At the PBEsol level, the Rh-Al-Cu compound RhAl2Cu2 (space group P4/n, tetragonal) (2/2 SL) shows a DOS near E_F (about ±0.4 eV) of 0.376 states/eV per atom.
At the LAK level, Nb4FeCu (space group P4/nbm) (1 + 1 superlattice) shows a DOS near E_F (about ±0.4 eV) of 0.950 states/eV per atom.
At the HSE06 level, the Sc-Cu-Zn-Al compound Sc4Cu2ZnAl (space group R-3m, rhombohedral) shows a DOS near E_F (about ±0.4 eV) of 0.542 states/eV per atom.
According to PBEsol, the Ca-Pt-Zn-Cd compound Ca4Pt4ZnCd (space group Pmmn, orthorhombic) (2/2 SL) has a DOS near E_F (about ±0.4 eV) of 0.394 states/eV per atom.
According to LDA, 3R-TaS2 (space group R3m, rhombohedral) has a DOS near E_F (about ±0.4 eV) of 0.636 states/eV per atom.
At the OFR2 level, Ti2SnP (titanium tin phosphide) (space group P63/mmc, hexagonal) shows a DOS near E_F (about ±0.4 eV) of 0.740 states/eV per atom.
At the PBEsol level, the Mo-Fe compound Mo4Fe (space group I4/m, tetragonal) shows a DOS near E_F (about ±0.4 eV) of 0.857 states/eV per atom, a degree of spin polarisation around E_F of 16.37 % and a maximum atom-resolved spin moment of 2.102 Bohr magnetons.
According to PBEsol, CaPd2GeSi (space group P4/nmm, tetragonal) has a DOS near E_F (about ±0.4 eV) of 0.484 states/eV per atom.
According to r2SCAN, the Hf-Fe-Zn compound HfFe4Zn (space group F-43m, cubic) has a DOS near E_F (about ±0.4 eV) of 0.748 states/eV per atom, a degree of spin polarisation around E_F of -32.90 % and a maximum atom-resolved spin moment of 2.047 Bohr magnetons.
According to HSE06, the Hf-Zr-Al compound HfZrAl3 (space group Cc, monoclinic) (2/2 SL) has a DOS near E_F (about ±0.4 eV) of 0.388 states/eV per atom.
According to r2SCAN, the Sr-Ca-Ni-Co compound Sr2Ca2NiCo3 (space group Pm, monoclinic) (2/2 SL) has a DOS near E_F (about ±0.4 eV) of 0.661 states/eV per atom, a degree of spin polarisation around E_F of -41.72 % and a maximum atom-resolved spin moment of 1.617 Bohr magnetons.
According to TPSS, Sr2Cu2AlGaN2 (space group P4mm, tetragonal) (1/1 SL) has a DOS near E_F (about ±0.4 eV) of 0.305 states/eV per atom.
According to r2SCAN, TiVB2 (space group Amm2) (1 + 1 superlattice) has a DOS near E_F (about ±0.4 eV) of 0.420 states/eV per atom.
At the PBEsol level, the Ti-Cu-Ni compound Ti4Cu3Ni3 (space group Cmmm, orthorhombic) (1/1 SL) shows a DOS near E_F (about ±0.4 eV) of 0.887 states/eV per atom, a degree of spin polarisation around E_F of 4.36 % and a maximum atom-resolved spin moment of 0.272 Bohr magnetons.
At the HSE06 level, LaYC4 (space group P4/mmm) (1 + 1 superlattice) shows a DOS near E_F (about ±0.4 eV) of 0.248 states/eV per atom.
At the HSE06 level, the Ag-Au-In compound AgAu6In (space group P-6m2, hexagonal) (remark: doubtful: the k-mesh, or the interpolation on it, may be too coarse) shows a DOS near E_F (about ±0.4 eV) of 0.207 states/eV per atom.
According to r2SCAN, ordered Ta0.5Nb0.5Pd (space group Pccm, orthorhombic) (2/2 SL) has a DOS near E_F (about ±0.4 eV) of 0.680 states/eV per atom.
At the AM05 level, NiPtZn6 (space group P4/mmm) (1 + 1 superlattice) shows a DOS near E_F (about ±0.4 eV) of 0.272 states/eV per atom.
At the LDA level, V2Ru2CoNiPt2 (space group Pmmm, orthorhombic) (2/2 SL) shows a DOS near E_F (about ±0.4 eV) of 0.929 states/eV per atom.
According to r2SCAN, V2SnSb (vanadium tin antimonide) (space group Pmma, orthorhombic) (2/2 SL) has a DOS near E_F (about ±0.4 eV) of 0.650 states/eV per atom.
According to PBEsol, the Mn-Cr compound MnCr (space group P4/nmm, tetragonal) (4/4 SL) has a DOS near E_F (about ±0.4 eV) of 1.232 states/eV per atom.
According to r2SCAN+D3(BJ), ZrSnS2TeSe (space group Pm) (1 + 1 superlattice) has a DOS near E_F (about ±0.4 eV) of 0.176 states/eV per atom.
At the rev-vdW-DF2 level, MoAs2 (space group C2/m) shows a DOS near E_F (about ±0.4 eV) of 0.407 states/eV per atom.
At the PBEsol level, Fe3Ir4Cu (space group P4/mmm) (remark: not the ground state) shows a DOS near E_F (about ±0.4 eV) of 1.147 states/eV per atom, a degree of spin polarisation around E_F of -9.28 % and a maximum atom-resolved spin moment of 2.476 Bohr magnetons.